compound & symmetry & case & theory & remark & result \\
\hline
Mg4PdCu2 & R-3m, rhombohedral & - & PET-OMat-S (machine-learned potential) & - & G_VRH 28.89 GPa; E_VRH 74.43 GPa; single-crystal elastic constant C11 100.7 GPa; single-crystal elastic constant C12 52.57 GPa; single-crystal elastic constant C13 32.28 GPa; single-crystal elastic constant C33 94.31 GPa \\
Fe4Co6Pd5Pt & P-1, triclinic & - & GGA-PBEsol & doubtful: the cells may differ in a second way, such as a distortion that only some of them made, so their differences needn't come from the stated change & mean distance to the closest neighbouring atom 2.477 Å; cell length a 5.137 Å; b-axis lattice constant 5.138 Å; c-axis length 8.624 Å; avg. NN distance at the Pt site (12 neighbors) 2.638 Å \\
Y2ScZn6Al6 & Fmmm & - & GGA-PBEsol & - & density of states N(E) averaged over approximately EF ± 0.4 eV 0.285 states/eV per atom \\
Ti2ScN & R3m, rhombohedral & - & optPBE-vdW & - & density of states N(E) averaged over approximately EF ± 0.2 eV 0.985 states/eV per atom; average Fermi velocity 1.758 10⁵ m/s \\
ordered Hf0.5Ti1.5BiP & P3m1, trigonal & - & r2SCAN+rVV10 & - & 589 nm reflectivity 46.17 %; n(589 nm) 3.316; extinction coefficient κ (λ = 589 nm) 2.452; n(193 nm) 1.573; extinction coefficient κ (λ = 193 nm) 2.261 \\
Y2ScIrAl3Sn2 & Amm2, orthorhombic & - & SevenNet-0 (machine-learned potential) & - & enthalpy of formation -0.8 eV atom⁻¹ \\
wurtzite mercuric selenide & P6_3mc, hexagonal & - & RPA@r2SCAN & - & total-energy difference E − E_P63/mmc -109.2 meV per atom \\
ordered CaIn0.8Al0.2 & P4/mmm, tetragonal & - & PET-OMAD-S (machine-learned potential) & - & atomic volume 27 A^3/atom \\
SrS3 (strontium trisulfide) & Aea2, orthorhombic & -2.4% biaxial strain in the (001) plane & HSE & doubtful: two programs disagree under PBEsol & electron effective mass 0.78 m0 \\
Nb4W2Mo3 & P-3m1, trigonal & +0.5% biaxial strain in the (0001) plane & r²SCAN & - & atomic volume 17 A^3/atom \\
Cr2P (dichromium phosphide) & Fm-3m, cubic & - & LDA+U+SOC & - & calculated energy band gap 0.0 eV \\
YMn2C2 & I4/mmm & - & r²SCAN & doubtful: it relaxed to a cell whose proportions differ from the given one's by over 8% & magnetization M 0.6 Bohr magnetons per atom \\
Mn6ZnGe & P-6m2 & - & r2SCAN+rVV10 & - & magnetization M 2.7 Bohr magnetons per atom \\
YTiNi & Pnma, orthorhombic & - & HSE12s & - & density of states N(E) averaged over approximately EF ± 0.4 eV 0.653 states/eV per atom \\
HfMnO4 & P2_1/c, monoclinic & - & HSE & - & calculated min. direct gap 2.374 eV; largest local spin magnetic moment μ_spin 2.939 μB \\
Pt2Zn & P6_3/mmc, hexagonal & - & PET-OMat-S (machine-learned potential) & - & single-crystal elastic constant C44 21.61 GPa; Poisson's ratio νH in the Hill approximation 0.412; aggregate compressional wave velocity VP 3.762 km s⁻¹; aggregate shear-wave velocity VS 1.452 km s⁻¹; elastic-constant Debye temperature TD 198.1 K \\